[r2SCAN meta-GGA] hexagonal BN, vacancy–carbon complex (VB–CB), defect charge -2, lattice constants taken from experiment: Bader charge of one B atom 2.5 Å from the defect center = 2.22 e, Bader charge of one B atom 2.6 Å from the defect center = 2.24 e, Bader charge of one N atom 2.8 Å from the defect center = -2.20 e, average partial charge from Bader analysis of 2 boron atoms 2.8 Å away from the defect center = 2.19 e, Bader charge of one N atom 3.0 Å from the defect center = -2.21 e, Bader charge of one N atom 3.1 Å from the defect center = -1.82 e
[TASK] interstitial O atom in the vicinity of the a-SiO2/a-InGaZnO4 interface, z = 3.7 Å into a-InGaZnO4 (z = 0 at interface 1), nearest bonded atoms 1 O at q = +2, 2 Ga and 1 In at q = -2 (remark: one site in one model; the glass itself may hold the carrier; includes a wider rearrangement of the stack; the defect moves or rebonds away from this site; not converged with the cell's size; its depth differs with its charge; the same calculation in HSE06 missed its lab check): thermodynamic charge-state transition energy (+2/0) measured from the valence band top of amorphous InGaZnO4 = 0.91 eV, thermodynamic charge-state transition energy (0/-2) measured from the valence band top of amorphous InGaZnO4 = 0.96 eV
[optB86b-vdW on r2SCAN geometries] cubic RuTi (Pm-3m), vacancy-assisted lithium migration, substituting for Ti, as a complex with a vacant Ti site (remark: not checked against measurements; an upper bound; activation energies built on it missed their lab check): migration energy for three-dimensional diffusion = 2.61 eV, E_saddle,max (solute hops) − E_min (solute–vacancy pair) = 1.51 eV
[rev-vdW-DF2] reaction Rh(CH2CHCH2)(CO)2* → Rh(CO)2* + CH2CHCH2* on Si-terminated MnP-type RhSi(011) (axes b < a < c) precovered with 7.6 CH3 per nm², surface cell area 1.58 nm² (remark: this method missed its lab check on clean surfaces' barriers; the layer rearranges into a higher form than its reference, and a lower one may exist; the saddle has no imaginary mode on a rigid slab; the search may have missed a lower arrangement of the layer): activation energy from the adsorbed reactant = 0.34 eV
[transition-state theory on RPBE] Ru/Rh(2 ML)/Cu(111) (single adatom, pseudomorphic film) (remark: not checked against measurements; the adatom is metastable, as it's lower once it enters or rearranges the surface; the adatom is partly embedded, or the surface buckles under it; probably depends on the cell's size; functionals disagree on its spin; the added element's arrangement is assumed; the prefactor is assumed, and may be tenfold off; only a scale, as the barrier is under 3 kT): Γ_hop per path in the second easiest direction at 250 °C = 9.1e+11 s⁻¹, Γ_hop per path in the second easiest direction at 400 °C = 2e+12 s⁻¹
[ωB97M-V/C-PCM//B3LYP-D4] the aqueous cleavage of the Si-O bond of Si(OSiH3)3-OH (a cluster model of SiO2) by water (helped by NH4⁺), 3 further explicit waters, etchant at 1 mol/L, associative path (remark: this method missed its lab check): ΔG‡ at 25 °C (maximum rise in G from the reactants or any prior minimum) = 103.2 kJ mol⁻¹, lg(k/s⁻¹) per bond from Eyring theory at 25 °C and c(etchant) = 1 mol/L = -5.3
[r2SCAN ΔSCF on r2SCAN+rVV10 geometries] clean TiN(100), surface Ti atom (bonded to 5 N, and to S of the adsorbate; level with the adsorbate-free surface's top heavy atom; one of 2 alike) beside reacted SF4 (split into FS (on Ti) and 3 × F (on Ti)), θ = 0.86 nm⁻² (remark: its lab check passed, but had no case like this; other products may be lower): XPS chemical shift of Ti 2p3/2 from the substrate component = 0.26 eV, Ti 2p3/2 core-level shift excluding final-state screening, relative to the same line of the substrate = 0.32 eV, Ti 2p3/2 XPS shift due to final-state effects, measured from the substrate's own peak = -0.06 eV
[ωB97X-D3(BJ)] gas-phase RuH2Cl2···AlH3 adduct formed prior to ligand exchange to RuH3Cl and AlH2Cl, spin multiplicity 3: d(Al–Cl) for the bond formed by the reaction = 3.95 angstrom, Mayer bond order (MBO) of the Al–Cl bond created during the reaction = 0.03